Calculated properties

formula	space group	case	functional	D(E) averaged from about 0.4 eV below to about 0.4 eV above EF [states/eV per atom]
AlGa3Ca	I4mm	neutral Ca vacancy, supercell size: 25 atoms	AM05	0.294
CrB-type NiB	-	Br-for-B substitution, substituted fraction x = 1/12	GGA-PBEsol	0.405